Calculated properties

bare Ta(110), surface Ta atom (bonded to 2 H and 10 Ta, and to 2 Si of the adsorbate; 0.1 Å above the adsorbate-free surface's top heavy atom) beside reacted Si2H6 (split into H2Si2 (on Ta) and 4 × H (on Ta)), coverage 0.81 per nm²; PBEsol ΔSCF on r2SCAN+rVV10 geometries (remark: its lab check passed, but had no case like this; other products may be lower); Ta 4f7/2 BE (vs. E$_{F}$, one-point calibration to experiment) 22.05 eV; Ta 4f7/2 binding energy shift relative to the substrate peak 0.48 eV